Computed values

We ran HSE06 on N on O's site in amorphous Ga-Zn oxide (Ga:Zn = 1:2) (at an O site originally bonded to Zn at 1.96 Å, Zn at 1.97 Å, Zn at 1.99 Å, Zn at 2.00 Å, Fermi level at the conduction band minimum, against ½N2 and ½O2) (remark: a learned potential made the glass; not checked against measurements, and a related check on crystals missed; a single hole may be bound too weakly; one site in one model) and found that its defect formation energy E^f[X^q] for q = 0 is 4.77 eV.

We ran optB88-vdW//rev-vdW-DF2 on CH3C(CH3)N adsorbed on Co(0001) (remark: the same calculation in rev-vdW-DF2 missed its lab check) and found that its formation energy E_f with respect to gaseous CH4, NH3 and H2 is 1.65 eV.

We ran HSE06 on interstitial O in a non-crystalline In-Ga-Zn mixed oxide (In:Ga:Zn = 4:2:3 by moles of metal) (at a site where it rests at charge 0 as a peroxide ion, with O bonded to Ga at 1.96 Å, In at 2.19 Å, and O bonded to In at 2.09 Å, Zn at 2.19 Å, In at 2.64 Å, Fermi level at the conduction band minimum, against ½O2) (remark: a learned potential made the glass; not checked against measurements, and a related check on crystals missed; a single hole may be bound too weakly; one site in one model; includes a lasting rearrangement of the glass) and found that its defect formation energy E^f[X^q] for q = -1 is 0.23 eV.

When CHOH on the (110) surface of molybdenum precovered with 2.7 CH2CHCH2 species per nm² (slab cell with a surface area of 1.12 nm²) is calculated with r2SCAN+rVV10//rev-vdW-DF2 (remark: the same calculation in rev-vdW-DF2 missed its lab check on clean surfaces; an adsorbed state may be short-lived), the formation energy E_f with respect to gaseous CH4, H2O and H2 is 1.18 eV and the ΔΔE_ads vs. clean surface (positive = weaker binding) is 0.15 eV.